Calculated properties

We ran MS-B86bl on the (001) surface of VGa2Al8 in P-1 (6.9 Å film) (remark: doubtful: it includes the strain energy of another functional's geometry) and found that its E$_{surf}$ is 1.01 J/m2.